Computed values

| Crystal | Space group | Case | Functional | Remark | Result | experiment |
|---|---|---|---|---|---|---|
| In2CH2 | No. 164 | - | HSE | without LO-TO splitting | highest phonon wavenumber at q = 0 (without LO–TO splitting) 1818 cm-1 | - |
| galena (PbS) | Fm-3m | +1% uniaxial strain along [110] | r²SCAN | - | strain-induced change in total energy 0.532 meV atom⁻¹; uniaxial stress (tension positive) 0.643 GPa | - |
| BaCs2Cl4 | No. 139 | - | PBEsol+D3 | - | average volume per atom 41 Å^3/atom | - |
| In2Ba2O5 | No. 123 | - | GGA-PBEsol | - | B_0 105 GPa | - |
| Ca2PbSe3 | P-3m1 | - | r²SCAN | - | direction-averaged hole mass m_h (harmonic mean) 0.366 m0 | - |
| PtSb2 | No. 225 | - | WC | doubtful | mean magnitude of the group velocity on the Fermi surface 6.687 10⁵ m/s | - |
| RuWMo4 | No. 123 | - | rev-vdW-DF2 | - | near-Fermi-level density of states (DOS, window half-width ≈ 0.2 eV) 1.008 states/eV per atom | - |
| InB3Sb2As2 | Amm2 | -1.5% biaxial strain in the (001) plane | MACE-MPA-0 (machine-learned potential) | - | average volume per atom 19 Å^3/atom | - |
| Ag2PtHf | No. 139 | - | GGA-PBEsol | - | average volume per atom 17 Å^3/atom | - |
| ordered V2Se0.75S0.25 | No. 107 | - | r²SCAN | doubtful: it includes the strain energy of another functional's geometry | alloy formation enthalpy from the P4/nmm parent compounds V2S and V2Se -0.882 meV atom⁻¹ | - |
| GaZn4Si | No. 47 | - | r2SCAN+SOC | - | ΔH_f 0.2 eV atom⁻¹ | - |
| NiAuO2 | No. 166 | - | BEEF-vdW | - | net spin moment 0.2 μ_B/atom | - |
| MoTa3 | No. 129 | - | PBEsol+DMFT | - | max. long-lived d moment (PM state) 0.109 Bohr magnetons; largest instantaneous d-electron local moment 1.716 Bohr magnetons; mass enhancement factor 1.029 | - |
| KRhSe2 | R-3m | - | PET-OMat-S (machine-learned potential) | - | average volume per atom 23 Å^3/atom | - |
| Ga | No. 2 | - | WC | - | near-Fermi-level density of states (DOS, window half-width ≈ 0.4 eV) 0.368 states/eV per atom | - |
| calcium ferrite-type In2SrO4 | - | (010) biaxial strain, ε = -3% | M05 | - | calculated smallest direct gap 4.605 eV | unstrained In2SrO4 (tunnel structure, Pnma): band gap = 3.6 eV |